antiperovskite Sr3SnO (Pm-3m); DFT (PBE); mass density: 4.77 g/cm3; ΔE vs. competing phases: -44 meV atom⁻¹; cohesion energy: 3.73 eV/atom; DOS at EF: 0.01 per eV per atom; vs expt.: density 4.78 g/cm³ (perovskite type)
HfVNiB6 (Pmma); r2SCAN meta-GGA; mass density: 7.75 g/cm3; ΔE vs. competing phases: 49 meV atom⁻¹; cohesion energy: 6.49 eV/atom; DOS at EF: 0.34 per eV per atom
ZrRh3B2 (P6/mmm); r2SCAN meta-GGA; mass density: 9.28 g/cm3; ΔE vs. competing phases: 85 meV atom⁻¹; cohesion energy: 6.41 eV/atom; DOS at EF: 0.38 per eV per atom
Ni2HfO4 (I4_1/a); r2SCAN meta-GGA; mass density: 8.90 g/cm3; ΔE vs. competing phases: 124 meV atom⁻¹; cohesion energy: 6.03 eV/atom
K2NiPdF6 (I4/m); r2SCAN+U; mass density: 4.21 g/cm3; ΔE vs. competing phases: 7 meV atom⁻¹
RbSnAs (P6_3mc); DFT (PBE); mass density: 4.44 g/cm3; ΔE vs. competing phases: -34 meV atom⁻¹; cohesion energy: 2.69 eV/atom
HoAgSe2 (P3m1); r2SCAN meta-GGA; mass density: 6.85 g/cm3; ΔE vs. competing phases: 18 meV atom⁻¹; vs expt.: HoAgSe2 (tetragonal, AgYbS2 type, I41md): density 7.42 g/cm³ (X-ray)
Y5Fe2O12 (C2/m); PBE+U; mass density: 5.12 g/cm3